Calculated properties

Q: What does hybrid DFT (HSE06) give for the C_O–N_O center in beta-Ga2O3 (space group C2/m, #12) (charge 0, spin 1/2, on the O site with 3 Ga at a mean 1.87 Å and the O site with 3 Ga at a mean 1.87 Å, about Cs symmetry, nucleus: Ga with 3 O at 1.83 to 1.86 Å and 1 C at 2.05 Å, 2.05 Å from the atom with the most spin, mean of 2 alike) (remark: this charge is never the stable one; the isotropic part lacks core polarization)?
A: The ⁶⁹Ga principal hyperfine coupling constant (smallest in magnitude) is 374 MHz, the ⁶⁹Ga principal hyperfine coupling constant (second largest in magnitude) is 375 MHz and the largest-magnitude principal value of the ⁶⁹Ga hyperfine tensor is 479 MHz.